Calculated properties

scalar-relativistic r²SCAN predicts that a single gas-phase pair of neutral Ga and Ge atoms (lowest electronic state found, spin-unrestricted) has a net number of unpaired electrons at 0.6 Å of 1, a net number of unpaired electrons at 0.7 Å of 1, a net number of unpaired electrons at 0.8 Å of 1, a net number of unpaired electrons at 0.9 Å of 1, a net number of unpaired electrons at 1 Å of 1 and a net number of unpaired electrons at 1.1 Å of 1.
transition-state theory on rev-vdW-DF2//r²SCAN+rVV10 gives the etch step (*Si)2(*SiH)GeH + H2O(g) → (*Si)2GeH(OH) + *SiH2 (H2O breaking the Ge-Si dimer bond) on Si0.5Ge0.5(100)-(2×1), with one H on each dimer atom (at a site where one Ge atom starts bonded to H at 1.54, Si at 2.40, Si at 2.41, Si at 2.44 Å, 1.22 nm² cell) (remark: r2SCAN+rVV10 missed its lab check on barriers; one random arrangement of the alloy) a log10 of the rate of passing over the activation barrier in s⁻¹ per available site, gas reactant at 1 Torr, 25 °C of -18.0, a log10 of the rate of passing over the activation barrier in s⁻¹ per available site, gas reactant at 1 Torr, 250 °C of -9.0, a log10 of the rate of passing over the activation barrier in s⁻¹ per available site, gas reactant at 1 Torr, 600 °C of -4.1, a log10 of the rate constant (s⁻¹) from the adsorbed state at 25 °C of -11.8 and a log10 of the rate constant (s⁻¹) from the adsorbed state at 250 °C of -1.6.
PBEsol on r²SCAN+rVV10 geometries gives a substrate-free ZrO2 film with a thickness of 8 cation layers, cut parallel to the (011) plane of the polar Pca21 crystal (polar axis c, with 2 H2O taken up on each face and 1 × (H⁺ taken off on the positive face and H⁺ added on the negative face) per 38 Å² cell) (remark: not checked against measurements) a surface formation energy (mean of both faces, relative to the crystal and free H2O at 0 K) of 0.2 J m-2, an energy with respect to the bulk monoclinic (P21/c) phase and isolated H2O at 0 K of 113.8 meV per cation and a polymorph energy of the bulk from which the slab was cut, measured from the monoclinic (P21/c) bulk of 52.3 meV per cation.
rev-vdW-DF2//r²SCAN+rVV10 predicts that the reaction HfCp(NMe2)3 → Hf(C5H5)(NMe2)2* + NMe2* (HfCp(NMe2)3 = (cyclopentadienyl)tris(dimethylamido)hafnium) at a full inhibitor layer of benzotriazole (bound by benzotriazole → C6H5N3*; 2.0 per nm²) on bare W(110) surface (1.48 nm² cell) (remark: not checked against measurements; an unconfirmed saddle) has an apparent barrier (transition state vs. separated reactants) of 1.59 eV, an ETS − EIS, with the adsorbed state as initial state (IS) of 2.63 eV and a transition-state destabilization by the inhibitor (positive if raised), inhibited minus uninhibited surface at their respective best sites of 3.97 eV.
PBEsol on r²SCAN geometries gives substitutional Cu on the Ta site in amorphous Ta2N (mean over sites) (remark: not checked against measurements; a learned potential made the glass; only 1 site gave a value; sites were chosen for an easy hop of the host's atom) a vacancy exchange barrier with a neighboring Ta vacancy of 0.24 eV.
transition-state theory on r²SCAN+rVV10 gives the etch step (*Si)2(*SiH)SiCl + Cl2(g) → (*Si)2SiCl2 + *SiHCl (Cl2 breaking the Si-Si dimer bond) on Si(100)-(2×1), with one H on each dimer atom (1.18 nm² cell) (remark: this method missed its lab check on barriers; a lower path may exist) a log10 of the rate of passing over the activation barrier in s⁻¹ per available site, gas reactant at 1 Torr, 25 °C of -0.1, a log10 of the rate of passing over the activation barrier in s⁻¹ per available site, gas reactant at 1 Torr, 250 °C of 1.1, a log10 of the rate of passing over the activation barrier in s⁻¹ per available site, gas reactant at 1 Torr, 600 °C of 1.9, a log10 of the rate constant (s⁻¹) from the adsorbed state at 25 °C of 5.8, a log10 of the rate constant (s⁻¹) from the adsorbed state at 250 °C of 8.6 and a log10 of the rate constant (s⁻¹) from the adsorbed state at 600 °C of 10.0.
ωB97M-V/SMD//B3LYP-D4 gives the fifth intermediate in the aqueous cleavage of the Si-N bond of SiF3-NHSiH3 (a cluster model of silicon nitride) by water (helped by F⁻) (3 further explicit waters, etchant at 1 mol/L, associative path; at this point: adduct) a bond order (Wiberg) of the Si–N linkage to the departing fragment of 0.41, an IAO charge on the central Si atom of 1.94 e and an IAO partial charge of the leaving nitrogen atom of -0.94 e.
RPBE predicts that a 6-atom Co cluster on Ir(111) (lowest form found, unreacted with the surface) (remark: the same calculation in r2SCAN+rVV10 missed its lab check; a larger cell may hold a lower, longer shape) has a −E_form per atom of the adsorbed cluster, relative to isolated adatoms (positive = stable) of 0.43 eV, a detachment energy of one atom to an isolated adatom of 0.66 eV, an E_f/atom, referenced to the bulk metal of 0.50 eV, a mean adsorption energy per atom relative to free atoms (positive = exothermic) of 3.85 eV, an energy to split into supported clusters of 4 and 2 atoms of 1.15 eV and an energy to split into supported clusters of 3 and 3 atoms of 0.69 eV.
r²SCAN+rVV10 predicts that indium-doped wurtzite AlN (8.33% of cation sites) (stress-free, one quasi-random Al44In4N48 cell) has a longitudinal bulk acoustic wave velocity along the c axis, open circuit of 10.31 km/s.
r²SCAN+rVV10 gives polar orthorhombic (Pca21) HfO2 with Al on 3.12% of the cation sites and F on 1.56% of the anion sites (stress-free, one quasi-random Hf31AlO63F cell, single domain, axis 1 the long one and 3 along the polarization as counted from fluorite) (remark: not checked against measurements) an elastic modulus C11 of 383 GPa, an elastic modulus C22 of 410 GPa, an elastic modulus C33 of 405 GPa, an elastic modulus C23 of 134 GPa, an elastic modulus C13 of 110 GPa and an elastic modulus C12 of 146 GPa.
r²SCAN+rVV10 with HSE06 band edges predicts that a Rh_Mo center in molybdenite (MoS2) (No. 194) (remark: less sure for a partly filled d or f shell; a charge may not be stable; a lower state may be missing) has a (-1/-2) thermodynamic transition level above the valence band edge of 1.42 eV and a (-1/-2) thermodynamic transition level below the conduction band edge of 0.06 eV.
transition-state theory on r²SCAN+rVV10 predicts that the reaction Ru(C6H6)(chd) → Ru(chd)* + C6H6* (Ru(C6H6)(chd) = (benzene)(1,3-cyclohexadiene)ruthenium) at a full inhibitor layer of butanethiol (bound by BuSH → C4H9S* + ½ H2; 5.7 per nm²), less one molecule per cell, on bare Ru(0001) surface (1.57 nm² cell, gas at 10 Pa) (remark: not checked against measurements; a structure isn't fully relaxed; an upper limit; from a constrained structure, not a true saddle; the true top may be higher; with estimated vibrations) has a log10 of the frequency factor for reaction of the adsorbed molecule in s⁻¹ at 250 °C of 11.9 and a common logarithm of the forward reaction rate coefficient (per second, from the adsorbed state) at 250 °C of -5.9.
r²SCAN+rVV10 gives the reaction [C5H9O2]* + HfCl4 → Cl* + [C5H9O2]HfCl3 at a full inhibitor layer of pivalic acid (bound by tBuCOOH + OH* → C5H9O2* + H2O; 2.8 per nm²) on a-SiO2 with a surface OH coverage of 4.1 per nm² (1.45 nm² cell) (remark: not checked against measurements; a higher saddle may lie on the way; one patch of a glass that a learned potential made; the slab has a lower form) an apparent barrier (transition state vs. separated reactants) of 0.12 eV and an ETS − EIS, with the adsorbed state as initial state (IS) of 1.23 eV.
HISS predicts that interstitial H in a non-crystalline In-Ga-Zn mixed oxide (In:Ga:Zn = 1:3:2 by moles of metal) (remark: a learned potential made the glass; leaves out levels buried in the valence band) has a σ_sites of the occupied KS H level, charge -1 of 0.23 eV.
scalar-relativistic r²SCAN gives an isolated pair of neutral Sb and Au atoms (lowest electronic state found, the interaction energy over the bare nuclei's repulsion) (remark: not checked against measurements) a V(r)/[Z₁Z₂e²/(4πε₀r)] at a separation of 0.4 Å of 0.0599, a V(r)/[Z₁Z₂e²/(4πε₀r)] at a separation of 0.45 Å of 0.0470, a V(r)/[Z₁Z₂e²/(4πε₀r)] at a separation of 0.5 Å of 0.0377, a V(r)/[Z₁Z₂e²/(4πε₀r)] at a separation of 0.6 Å of 0.0254, a V(r)/[Z₁Z₂e²/(4πε₀r)] at a separation of 0.7 Å of 0.0171 and a V(r)/[Z₁Z₂e²/(4πε₀r)] at a separation of 0.8 Å of 0.0116.
PBEsol (partly with r²SCAN force constants) + T-matrix and Boltzmann transport predicts that a C_Ga center in beta-Ga2O3 (tetrahedral Ga site, charge +1, C relaxed off the site, no free-carrier scattering, 1e20 defects/cm³) (remark: the same calculation in r2SCAN missed its lab check on dopants that give free carriers; the defect's scattering is probably a little low; the longest shear waves are probably too slow) has an average phonon-defect scattering rate at 1 THz due to force-constant changes only of 0.89 ns⁻¹.